Task: estimate the strained cells' stresses (r2SCAN+rVV10) result for cubic Ba<sub>2</sub>AgP (Fm-3m, #225) (temperature: 600, bands: hse06, carriers: holes, doping: 19).
Answer: longitudinal modulus, as AMSET was given it 70 GPa

Q: What does r2SCAN+rVV10 give for rhombohedral Cs<sub>6</sub>BeBi<sub>2</sub>Te (R-3m, #166)?
A: The net magnetic moment is 0.0 μB per atom.

Task: estimate the r2SCAN+rVV10 result for Tl2InGaTe4 (P42/mcm).
Answer: lattice thermal conductivity along a at 300 K by the Boltzmann equation in r2SCAN 0.29 W/(m K), lattice thermal conductivity along b at 300 K by the Boltzmann equation in r2SCAN 0.29 W/(m K), lattice thermal conductivity along c at 300 K by the Boltzmann equation in r2SCAN 1.06 W/(m K), free path beyond which half of the heat is carried at 300 K by the Boltzmann equation in r2SCAN 4.0 nm, mean lattice thermal conductivity with one isotope of each element at 300 K by the Boltzmann equation in r2SCAN 0.56 W/(m K) and share of the heat-carrying phonons' scattering that is by four-phonon collisions at 300 K by the Boltzmann equation in r2SCAN 28.5 %

Task: estimate the DFT-r2SCAN result for trigonal La<sub>6</sub>Ga<sub>24</sub>Sb<sub>29</sub> (P-3m1, #164).
Answer: density 5.67 g/cm³, energy above competing phases 34 meV/atom, cohesive energy 3.27 eV/atom and states at Fermi level 0.12 per eV per atom

Task: estimate the DFT-HSE06 result for delta-AlO(OH) (Pmn2<sub>1</sub>, #31).
Answer: calculated least direct gap 7.86 eV

Task: estimate the Boltzmann equation in PET-OMat, on a structure that the potential relaxed and DFT didn't result for Ho6Nb4O15 (P1) (temperature: 300).
Answer: mean lattice thermal conductivity at 300 K by the Boltzmann equation in a learned potential 6.85 W/(m K), lattice thermal conductivity in its best direction at 300 K by the Boltzmann equation in a learned potential 9.72 W/(m K), lattice thermal conductivity in its worst direction at 300 K by the Boltzmann equation in a learned potential 2.37 W/(m K), ratio of the best direction's lattice thermal conductivity to the worst's at 300 K by the Boltzmann equation in a learned potential 4.11, mean lattice thermal conductivity with one isotope of each element at 300 K by the Boltzmann equation in a learned potential 6.86 W/(m K) and mean width of the phonons, as a share of their frequency, at 300 K by the Boltzmann equation in a learned potential 1.55 %

Task: estimate the DFT-HSE06 result for SmOBr (P4/nmm) (remark: 4f levels left out).
Answer: calculated least direct gap 5.59 eV and calculated band gap with spin-orbit coupling 5.45 eV

Task: estimate the DFT-PBEsol result for the (21-34) facet of rhombohedral La<sub>3</sub>GaO<sub>6</sub> (R-3, #148).
Answer: surface energy 0.8 J/m²

Q: What does DFT-r2SCAN give for the (110) facet of full-Heusler Fe<sub>2</sub>MnSi?
A: The surface energy is 2.3 J/m².

Task: estimate the perturbation theory (r2SCAN) result for Pt4Ge3SiTe4 (R3) (temperature: 300, bands: hse06, carriers: holes, doping: 19).
Answer: electronic permittivity, as AMSET was given it 24.5

Task: estimate the r2SCAN+rVV10 result for Ca3Bi2Sc3Se4 (P-3m1).
Answer: volume 25 Å³ per atom

Task: estimate the DFT-r2SCAN result for trigonal ZnGa<sub>4</sub>Se<sub>5</sub> (P3m1, #156).
Answer: calculated Kane energy of the transition across the least direct gap 2.36 eV

Task: estimate the r2SCAN+U result for orthorhombic CdVO<sub>3</sub> (Pnma, #62).
Answer: calculated least direct gap 1.50 eV

Q: What does Boltzmann equation in PET-MAD, on a structure that the potential relaxed and DFT didn't give for HfSnO4 (Cmmm) (temperature: 300)?
A: The mean lattice thermal conductivity at 300 K by the Boltzmann equation in a learned potential is 32.08 W/(m K), the lattice thermal conductivity in its best direction at 300 K by the Boltzmann equation in a learned potential is 44.88 W/(m K), the lattice thermal conductivity in its worst direction at 300 K by the Boltzmann equation in a learned potential is 24.72 W/(m K), the ratio of the best direction's lattice thermal conductivity to the worst's at 300 K by the Boltzmann equation in a learned potential is 1.82, the mean lattice thermal conductivity with one isotope of each element at 300 K by the Boltzmann equation in a learned potential is 32.73 W/(m K) and the mean width of the phonons, as a share of their frequency, at 300 K by the Boltzmann equation in a learned potential is 1.03 %.

Task: estimate the r2SCAN+rVV10 result for the (110) facet of orthorhombic Cs<sub>2</sub>CdSn (Cmcm, #63).
Answer: surface energy 0.3 J/m²

Q: What does DFT-r2SCAN give for monoclinic SmBiAl<sub>2</sub>Mo<sub>2</sub>O<sub>12</sub> (P2<sub>1</sub>, #4) (remark: 4f moments left out)?
A: The net magnetic moment is 0.0 μB per atom.